Q: What does r2SCAN+rVV10 give for the band of the O-H stretch of OH bonded to Hf (the highest in wavenumber of 3 such; one mode per cell) at the reacting site before the step Hf-O-H* + Ti(OMe)4 → Hf-O-Ti(OMe)3* + MeOH (earlier: HfCl4 binds at O-H and loses Cl as HCl, then H2O replaces the grafted group's Cl with OH, releasing HCl (three times)) on low-cristobalite SiO₂(101) (single-silanol coverage: 4.9 nm⁻²) (cell area 1.6 nm²) (remark: not checked against measurements)?
A: The integrated IR absorption intensity per cell, polarised along the surface normal is 100 km/mol.

Task: estimate the RPBE//rev-vdW-DF2 result for the CH₃OH* → CH₂OH* + H* step on the (101̄5) facet of Ru precovered with 1.2 DMBD per nm² (1.69 nm² cell, dmbd: 2,3-dimethylbutadiene) (remark: the clean surface's cell may differ in width).
Answer: change in apparent activation energy relative to the clean surface, both measured from the gas phase 0.08 eV